crystal  theory  remark  work of separation (WoS) [J/m^2]
hexagonal Co(10-10) grown on tetragonal LaOF(001), lattice match 3  r²SCAN+rVV10  this method failed a lab check: work of separation  1.11